{"compound": "interstitial hydrogen in amorphous indium gallium zinc oxide (In:Ga:Zn = 3:2:1)", "system": "174-atom sample no. 5", "method": "r²SCAN", "remark": "a learned potential made the glass; not checked against measurements", "all-O-site mean energy relative to the global minimum found, q = +1 [eV]": 0.58, "root-mean-square deviation of the site energy from its mean over all O sites, q = +1 [eV]": 0.34}
{"compound": "interstitial hydrogen in amorphous indium gallium zinc oxide (In:Ga:Zn = 3:1:2)", "system": "168-atom sample no. 1", "method": "r²SCAN", "remark": "a learned potential made the glass; not checked against measurements", "all-O-site mean energy relative to the global minimum found, q = +1 [eV]": 0.84, "root-mean-square deviation of the site energy from its mean over all O sites, q = +1 [eV]": 0.35}
{"compound": "H interstitial in amorphous In-Ga-O (In:Ga = 1:5)", "system": "180-atom sample no. 6", "method": "r²SCAN", "remark": "a learned potential made the glass; not checked against measurements", "all-O-site mean energy relative to the global minimum found, q = +1 [eV]": 1.13, "root-mean-square deviation of the site energy from its mean over all O sites, q = +1 [eV]": 0.43}
{"compound": "H interstitial in amorphous In-Ga-O (In:Ga = 2:1)", "system": "180-atom sample no. 8", "method": "r²SCAN", "remark": "a learned potential made the glass; not checked against measurements", "all-O-site mean energy relative to the global minimum found, q = +1 [eV]": 0.90, "root-mean-square deviation of the site energy from its mean over all O sites, q = +1 [eV]": 0.34}